DFT results

Q: What does r²SCAN give for HfZr3C4 (Pm-3m)?
A: The unit-cell edge length a is 4.693 Å, the ρ is 8.036 g/cc and the mean nearest-neighbour (NN) spacing is 2.347 Å.